rev-vdW-DF2 predicts that Mo₂SSeTe₂ in P3m1, No. 156 has a density of 7.019 g/cm³, a mean distance to the nearest neighbour of 2.599 Å, a lattice constant a of 3.378 Å, a lattice constant c of 13.36 Å and a mean distance from the Mo site to its 6 nearest neighbours of 2.608 Å.